Ca3InO (Pm-3m); r²SCAN; electronic DOS in a window of about ±0.4 eV centered on the Fermi energy 0.507 states/eV per atom
hexagonal La5Pb3S (P6_3/mcm), bismuth dopant on a lead site (Bi_Pb), 1 of 12 replaced; GGA-PBEsol; electronic DOS in a window of about ±0.4 eV centered on the Fermi energy 0.775 states/eV per atom
Au4CuInSn6 (R3), Pt substituting for Au (site 1 of 4), 1 in 8; GGA-PBEsol; electronic DOS in a window of about ±0.4 eV centered on the Fermi energy 0.377 states/eV per atom
tetragonal TiAuAl (I4mm); HISS; electronic DOS in a window of about ±0.4 eV centered on the Fermi energy 0.357 states/eV per atom
orthorhombic MnAl2 (Fddd), silicon dopant on an aluminum site (Si_Al), dopant: Si, 25%; r²SCAN (remark: doubtful: the cells may differ in a second way, such as a distortion that only some of them made, so their differences needn't come from the stated change); electronic DOS in a window of about ±0.4 eV centered on the Fermi energy 0.415 states/eV per atom; spin polarisation near the Fermi level -28.68 %; net spin magnetisation per cell 3.86 Bohr magnetons; largest on-site spin moment 2.335 Bohr magnetons
tetragonal HfZr4Co5 (P4/mmm), sodium dopant on a zirconium site (Na_Zr) (site 1 of 2), 1 of 16 replaced; r²SCAN; electronic DOS in a window of about ±0.4 eV centered on the Fermi energy 0.509 states/eV per atom; spin polarisation near the Fermi level 56.63 %
tetragonal V5Mo3 (P4/mmm), niobium dopant on a molybdenum site (Nb_Mo) (site 2 of 2), 1 of 12 replaced; r2SCAN+D3(BJ); electronic DOS in a window of about ±0.4 eV centered on the Fermi energy 1.103 states/eV per atom
orthorhombic Ba2AuZn3 (Fmmm); GGA-PBEsol; electronic DOS in a window of about ±0.4 eV centered on the Fermi energy 0.651 states/eV per atom
In7N6As (P1), neutral In vacancy (site 5 of 7), 28-atom cell; GGA-PBEsol; electronic DOS in a window of about ±0.4 eV centered on the Fermi energy 0.262 states/eV per atom
cubic YMnNi4 (F-43m), strontium dopant on an yttrium site (Sr_Y), 1 of 4 replaced; GGA-PBEsol; electronic DOS in a window of about ±0.4 eV centered on the Fermi energy 0.855 states/eV per atom; spin polarisation near the Fermi level -34.89 %; net spin magnetisation per cell 22.45 Bohr magnetons; largest on-site spin moment 3.961 Bohr magnetons
orthorhombic La2ScIr4Sb3 (C222), copper dopant on an iridium site (Cu_Ir) (site 1 of 3), 1 of 12 replaced; HSE; electronic DOS in a window of about ±0.4 eV centered on the Fermi energy 0.407 states/eV per atom
rhombohedral LaRh6Se8 (R-3), nitrogen dopant on a selenium site (N_Se) (3-fold site), 1 of 16 replaced; GGA-PBEsol; electronic DOS in a window of about ±0.4 eV centered on the Fermi energy 0.479 states/eV per atom